Simulation summary

Within r²SCAN-D4/SMD//B3LYP-D4, the acid hydrolysis of the Si–Br bond in Si(SiH₃)₃–Br (a cluster model of halogen-etched silicon) by H₃O⁺ in aqueous solution (with 2 extra explicit water molecules and 1 M etchant, via an associative route) (remark: this method missed its lab check; in ωB97M-V/SMD it lies below a neighboring minimum, so is no barrier from that side; probably too high, as the hydronium must stay beside the bond) is found to have a Gibbs energy of the first transition state relative to the separated reactants (Si-O forms, 25 °C) of 54.8 kJ/mol. An F atom (bonded to B, and to Hf of the surface; one of 2 alike) of intact adsorbed BF3 on amorphous HfO₂ with a surface fluorine density of 6.7 nm⁻² (coverage 0.84 × 10¹⁴ cm⁻²) was studied in r²SCAN+rVV10 (remark: one small patch, and a learned potential made the glass; the surface is metastable, as it has a lower form), where its bond length F-B equals 1.43 Å, its bond length F-Hf (to the surface) equals 2.38 Å and its height above the adsorbate-free surface's top heavy atom equals -1.4 Å. Within PBEsol ΔSCF on r²SCAN+rVV10 geometries, a Si atom (bonded to 2 C and 2 N, and to N of the surface) of intact adsorbed SiMe2(NMe2)2 on bare β-Si3N4(0001) (coverage 0.67 per nm²) (remark: its lab check passed, but had no case like this; the surface is metastable, as it has a lower form; at best metastable, as a reacted form is lower) is found to have a core-level Si 2p3/2 binding energy (from the vacuum level of the adsorbate-free surface, calibrated to one measured line) of 107.69 eV and a core-level Si 2p3/2 binding-energy shift (relative to the substrate's own line) of 0.96 eV. Within rev-vdW-DF2//r²SCAN+rVV10, the reaction O-H* + ZrCl4 → O-ZrCl3* + HCl (first ligand exchange) on hydroxyl-covered (0001) face of hexagonal La₂O₃ with an areal density of 10.0 OH nm⁻² (lateral cell area of 1.20 nm²) (remark: r2SCAN+rVV10 missed its lab check on barriers; a higher saddle may lie on the way) is found to have an activation barrier (from an intermediate) of 0.85 eV, a transition-state energy (relative to the separated reactants) of -2.67 eV, a reverse barrier (from an intermediate) of 0.87 eV and an overall barrier (largest rise from any state to a later one, desorption included) of 1.30 eV. A C atom (bonded to H, 2 C and Hf; one of 10 alike) of intact adsorbed HfCp2Cl2 on clean (0001) surface of cobalt (coverage 1.19 × 10¹⁴ cm⁻²) was studied in r²SCAN on r²SCAN+rVV10 geometries (remark: the hole is probably overscreened in this small cell; a charge-transfer final state, so the main line may lie higher), where its Bader charge of C (with the core hole, counting its charge) equals -1.31 e and its adsorbate's gain of Bader electrons with the core hole (which overstates the charge transfer) equals 0.81. a shorted MIM capacitor with a wurtzite Al₀.₈₆Sc₀.₁₄N(0001) dielectric and Al(111) electrodes (t = 8 cation planes, ordered alloy with the scarcer cation in zigzag chains, fcc Al with in-plane lattice set to the film's, abrupt interfaces, single ferroelectric domain, interface that P points away from) was studied in r²SCAN+rVV10 (remark: not checked against measurements; an electrode reconstructed), where its distance from the film's outermost cations to the electrode's first plane equals 2.77 Å, its buckling of the electrode's first plane equals 1.87 Å, its Bader charge of the nearer half of the electrode equals 6.38 e/nm², its mean Bader charge of the film's outermost N equals -2.35 e and its greatest height of the film's N beyond its outermost cations equals 0.60 Å. Within HSE, the F dopant at the O site of amorphous Ga-Zn-O with cation ratio Ga:Zn = 1:1 (on a threefold O site with Ga (1.86, 1.87 Å) and Zn (1.93 Å) neighbors in the defect-free host, Fermi energy at the conduction band edge, with respect to ½F₂ and ½O₂) (remark: a learned potential made the glass; not checked against measurements; one site in one model; includes a lasting rearrangement of the glass) is found to have a formation energy (charge -1) of -0.42 eV. Within DLPNO-CCSD(T)/CBS//B3LYP-D4 plus ωB97M-V/SMD solvation, the aqueous reaction of HF with HfF₃-NH₂ (a model cluster for the oxidised surface of hafnium nitride) that breaks the Hf–N bond (explicit solvation by 3 further H2O, 1 mol dm⁻³ etchant, mechanism in which the metal first coordinates the new ligand) (remark: this method missed its lab check; the change with temperature is unreliable; the metal has fewer neighbors than in many solids, so may react far more easily than its film; the metal may hold too few waters; ωB97M-V's barriers on metals are below measured ones) is found to have a log10 of the Eyring rate per bond in s⁻¹ (80 °C, 1 mol/L of etchant) of 5.9. initially bare InP(110), after adsorbing 2.7 N per nm² (1.47 nm² cell) was studied in r²SCAN+rVV10 (remark: a rebuilt layer, which a real surface needn't reach), where its number of broken back bonds in the cell equals 7. Within HISS, Ta on Ga's site in zinc-blende GaAs [F-43m] (net spin 1 μB at charge +1 and 2 μB at charge 0) (remark: this method missed its lab check) is found to have a transition level above valence band (+1/0) of 0.62 eV and a transition level below conduction band (+1/0) of 1.09 eV. Within r²SCAN, a Zn atom (bonded to 3 O; to 4 O without the defect; 2.31 Å from the defect) at an O vacancy with one H 2.9 Å away (charge -1; as H on metal; the missing O was bonded to 1 In, 1 Ga and 2 Zn; the metals nearest to the vacant site are Ga at 1.7 Å, In at 1.9 Å, Zn at 2.2 Å, Zn at 2.3 Å and In at 3.6 Å) in amorphous multicomponent oxide with In, Ga and Zn cations in a mole ratio of 3:2:1 (remark: not checked against measurements; a learned potential made the glass; it may ionize in a larger cell; metals trap two of the electrons, and in HSE06 such forms are almost never as stable as charge +1; without the cell's charged background, about 0.2 eV higher per unit of positive charge; with the core hole its sign may differ) is found to have an initial-state Zn 1s binding-energy shift (relative to its element's mean in the defect-free film) of 0.85 eV and an initial-state Zn 1s binding-energy shift (relative to the same atom without the defect) of 0.73 eV. The etch step (*O)3Si(OSi(CH3)3) + HF(g) + HF(g) → (*O)3SiF + HF(g) + Si(CH3)3(OH)(g) (HF replacing OSi(CH3)3, with a second HF as the proton's relay) on amorphous SiO₂ terminated by -OSi(CH₃)₃ at 2.1 nm⁻² and -OH at 2.1 nm⁻² (reaction site: Si, initial bonds to O: 1.59, 1.61, 1.65 and 1.65 Å, bond broken: 1.59 Å, cell area: 1.45 nm²) was studied in transition-state theory on HSE06-D3(BJ)//r²SCAN+rVV10 with a ωB97M-V cluster correction (remark: r2SCAN+rVV10 missed its lab check on barriers; one patch of a glass that a learned potential made; one site of one small amorphous model; the products lie above the transition state), where its log10 of the rate constant of crossing the barrier in s⁻¹ (from the adsorbed state, 25 °C) equals -4.8, its log10 of the rate constant of crossing the barrier in s⁻¹ (from the adsorbed state, 250 °C) equals 2.2 and its log10 of the rate constant of crossing the barrier in s⁻¹ (from the adsorbed state, 600 °C) equals 5.9. Within rev-vdW-DF2, adsorbed Al(iPr-amd)(C₂H₅) on Ni₂Al₃(101̄1) with Al termination (iPr-amd: N,N'-diisopropylacetamidinate) is found to have a shortest bond from adsorbate Al to surface Al of 2.54 Å, a shortest bond from adsorbate C to surface Al of 2.07 Å, a shortest bond from adsorbate N to surface Al of 2.03 Å, a longest Al-C bond length within the adsorbate of 2.52 Å, a longest C-C bond length within the adsorbate of 1.54 Å and a Al-N bond length within the adsorbate of 1.98 Å. Within transition-state theory with Eckart tunneling on r²SCAN-D4//ωB97X-D3(BJ), the gas-phase silylation Co(Me-amd)2 + SiH4 → Co(Me-amd)(SiH3) + HMe-amd (HMe-amd: N,N'-dimethylacetamidine, Me-amd: N,N'-dimethylacetamidinate) (remark: not checked against measurements) is found to have a log10 of the rate constant in cm³ molecule⁻¹ s⁻¹ (100 °C, high-pressure limit) of -22.5, a log10 of the rate constant in cm³ molecule⁻¹ s⁻¹ (200 °C, high-pressure limit) of -19.1, a log10 of the rate constant in cm³ molecule⁻¹ s⁻¹ (300 °C, high-pressure limit) of -17.6 and a log10 of the rate constant in cm³ molecule⁻¹ s⁻¹ (400 °C, high-pressure limit) of -16.7. Within HSE, carbon interstitial near the heterointerface of an amorphous HfO₂ film on amorphous InGaZn₄O₇ (1.1 Å into the amorphous InGaZn4O7 from interface 2, bonded to 3 O at charge +4, bonded to 1 In + 2 O at charge 0, Fermi level at the VBM of amorphous InGaZn4O7, against graphite) (remark: one site in one model; includes a wider rearrangement of the stack; the defect moves or rebonds away from this site; not converged with the cell's size; not checked against measurements) is found to have a formation energy (charge +1) of 1.14 eV and a formation energy (charge 0) of 3.16 eV. the reaction Ti(CH3)Cl3* → Ti(CH2)Cl3* + H* on Si-terminated C54-TiSi2(111) precovered with 3.7 N(CH3)2 per nm² (1.36 nm² cell) was studied in optB88-vdW//rev-vdW-DF2 (remark: the same calculation in rev-vdW-DF2 missed its lab check on clean surfaces' barriers; the barrier may be far too high, as the path may not begin at the reactant's lowest pose; it binds differently on the clean surface), where its energy of the transition state less that on the clean surface, both relative to the gas equals 0.74 eV. Within DD-PBE0 on HSE06 geometries, Au on Si's site next to S on Si's site in diamond cubic Si [Fd-3m] (charge +1, spin 1, about C3v symmetry) (remark: the ground state is unsure) is found to have a net spin on all the Au atoms of 0.36 electrons, a net spin on all the S atoms of 0.02 electrons and a net spin on all the Si atoms of 1.62 electrons. a free-standing (111) slab of cubic (Fm-3m) ZrO₂ with 5 cation layers (at +3% biaxial strain, bare, held to its symmetry) was studied in PBEsol on r²SCAN+rVV10 geometries (remark: not checked against measurements; keeps its phase only while its symmetry is held), where its surface energy (mean of both faces, relative to the equally strained crystal) equals 1.3 J/m2, its energy relative to the bulk monoclinic (P21/c) phase without strain equals 575.7 meV per cation and its magnitude of the difference between its faces' vacuum levels equals 0.00 eV. the aqueous conversion of [WO2(H3SiO4)2(OH)]⁻ (distorted trigonal bipyramidal, singlet, ligand bound by 2 O, protonated at O ×6) to [WO2(H3SiO4)2(OH)(H2O)]⁻ (octahedral, singlet, ligand bound by 2 O, protonated at O ×6) (balanced by liquid water; ligand, in any protonation state: silicate) was studied in PBE0-D3(BJ)/SMD//B3LYP-D4 with no outer waters (remark: not checked against measurements), where its standard Gibbs energy change at 25 °C equals 16.7 kJ/mol. Within PBEsol ΔSCF on r²SCAN+rVV10 geometries, a surface Ta atom (bonded to H and 10 Ta; level with the adsorbate-free surface's top heavy atom; one of 3 alike) beside reacted AsH3 (split into As (on Ta) and 3 × H (on Ta)) on clean (110) surface of tantalum (coverage 0.81 × 10¹⁴ cm⁻²) (remark: its lab check passed, but had no case like this; other products may be lower) is found to have a core-level Ta 4f7/2 binding energy (from the Fermi level, calibrated to one measured line) of 21.84 eV and a core-level Ta 4f7/2 binding-energy shift (relative to the substrate's own line) of 0.28 eV. Within r²SCAN on r²SCAN+rVV10 geometries, a surface Ti atom (bonded to H and 5 N; level with the adsorbate-free surface's top heavy atom) beside the adsorbed product of the step H2O → OH* + H* (H2O dissociates at a bond to H) on bare TiN(100) (coverage 0.86 per nm²) (remark: the product may have lower forms) is found to have a Bader charge of Ti (ground state) of 1.88 e and a Bader charge of Ti (with the core hole, counting its charge) of 1.50 e. a regular As-As bond near the interface of Al2O3 on As-terminated In0.5Ga0.5As(001) (1.2 Å into the In0.5Ga0.5As from interface 1, the upper As-terminated (001) face of In0.5Ga0.5As against Al2O3, total charge 0, reaction: among the atoms of As-As + NH3, a step that breaks As-Al, O-Al and N-H and forms As-H) was studied in r²SCAN + transition-state theory with a kT/h prefactor (remark: one path at one site in one model; a more direct path may be much lower; the reactants have a lower arrangement; not checked against measurements), where its log10 of the zero-point-corrected forward rate per second (at 125 °C) equals 1.0 and its log10 of the zero-point-corrected forward rate per second (at 400 °C) equals 6.1. An added C atom (bonded to 5 Mo at 1.96 to 2.50 Å; 0.3 Å outside the electrode's outer plane) at interstitial C (0.3 Å outside the electrode's outer plane) in a stack of amorphous SiO₂ layer between (110)-oriented molybdenum electrodes with an additional 1.8 oxygen atoms per square nanometre was studied in r²SCAN (remark: one small model of the interface; the stack has a lower, rebuilt form), where its Bader charge of C (ground state) equals -1.43 e. Within G0W0@ωB97X-D3(BJ)//ωB97X-D3(BJ), gaseous CoCp2 (name: bis(cyclopentadienyl)cobalt) (remark: not checked against measurements; a ground state's spin is unsure) is found to have a binding energy of occupied level 7 (counted from the highest, with levels of like energy grouped) of 8.9 eV, a binding energy of occupied level 8 (counted from the highest, with levels of like energy grouped) of 9.2 eV, a binding energy of occupied level 9 (counted from the highest, with levels of like energy grouped) of 9.3 eV, a binding energy of occupied level 10 (counted from the highest, with levels of like energy grouped) of 9.5 eV, a binding energy of occupied level 11 (counted from the highest, with levels of like energy grouped) of 10.3 eV and a binding energy of occupied level 12 (counted from the highest, with levels of like energy grouped) of 12.5 eV.